DFT results

wurtzite AlN with C and O substituting for 2.08% and 2.08% of the anions, respectively (σ = 0, Al48CN46O cell, uniform +P → layered hexagonal → −P switching) was studied in DFT (LDA) (remark: not checked against measurements), where its switching barrier equals 181.3 meV per formula unit, its energy of the reversed state relative to the start, with the dopants left in place equals 0.0 meV per formula unit and its spontaneous polarization (half the charge switched along c) equals 130.7 μC/cm².
An O atom (bonded to 2 Ga and 2 Zn; 2.54 Å from the defect) at an O vacancy holding one H (charge -1; as H on metal; the missing O was bonded to 2 Ga and 1 Zn; nearest metals Ga at 1.4 Å, Zn at 1.8 Å, Ga at 2.2 Å, Ga at 3.1 Å and Ga at 3.2 Å) in amorphous GaZnO_x (Ga/Zn = 2/1) was studied in LAK on r²SCAN geometries (remark: such values missed their lab check; a learned potential made the glass; metals trap two of the electrons), where its quadrupole coupling C_Q of ¹⁷O equals -3.08 MHz.
Within rev-vdW-DF2, Cr on W's site in free-standing monolayer 2H-WTe2 (remark: its spin or shape changed in this method; not checked against measurements) is found to have a formation energy when neutral (from bcc Cr and bcc W) of 0.07 eV.
Within DFT (r2SCAN), an In atom (bonded to 5 O; 3.86 Å from the defect) at an O vacancy (charge 0; the missing O was bonded to 4 In; nearest metals In at 1.5 Å, In at 2.2 Å, In at 2.2 Å, In at 2.5 Å and In at 3.7 Å) in amorphous InGaO_x (In/Ga = 3/1) (remark: such values missed their lab check, which had only other elements; a learned potential made the glass) is found to have a quadrupole coupling C_Q of ¹¹⁵In of 205 MHz and a field-gradient asymmetry η of 0.67.